{"formula": "gaseous NiPr", "case": "name: isopropylnitrene", "xc": "binary-encounter-Bethe (BEB) theory on G0W0 levels//ωB97X-D3(BJ)", "remark": "not checked against measurements", "total electron-impact ionization cross section at 100 eV [Å²]": 10.0, "total electron-impact ionization cross section at 200 eV [Å²]": 8.02, "total electron-impact ionization cross section at 500 eV [Å²]": 4.73, "total electron-impact ionization cross section at 1000 eV [Å²]": 2.87}
{"formula": "adsorbate-free TiC(100)", "case": "ordered monolayer of the carboxylic acid C9H18O2 (R-COOH → RCOO* + ½ H2, R = octyl), 5.36 × 10¹⁴ molecules/cm², 1 per cell", "xc": "rev-vdW-DF2", "N_gauche in the tails [per cell]": 0, "⟨N_bonds⟩ (molecule–surface) [per molecule]": 2, "mean O_ads–Ti_surf bond length [Å]": 2.06}
{"formula": "bare TiN(100)", "case": "surface Ti atom (bonded to 5 N, and to I of the adsorbate; 0.1 Å below the adsorbate-free surface's top heavy atom; one of 3 alike) beside reacted SiI4 (split into I3Si (on Ti) and I (on Ti)), coverage 0.86 per nm²", "xc": "r2SCAN ΔSCF on r2SCAN+rVV10 geometries", "remark": "its lab check passed, but had no case like this; other products may be lower", "Ti 2p3/2 relative binding energy (substrate line set to zero) [eV]": 0.20, "initial-state component of the Ti 2p3/2 binding energy shift with respect to the substrate line [eV]": 0.30, "final-state relaxation term in BE(Ti 2p3/2) − BE(substrate Ti 2p3/2) [eV]": -0.10}
{"formula": "amorphous In-Zn oxide (In:Zn = 5:1)", "case": "O atom (bonded to 4 In; to 3 In without the defect; 2.78 Å from the defect) at an O vacancy (charge +2; the missing O was bonded to 4 In; nearest metals In at 2.4 Å, In at 2.4 Å, In at 2.6 Å, In at 2.7 Å and In at 3.6 Å)", "xc": "HSE06 on r2SCAN geometries", "remark": "such values missed their lab check; a learned potential made the glass; the sign means little, as η is near 1", "¹⁷O NMR quadrupolar coupling parameter C_Q [MHz]": -4.30}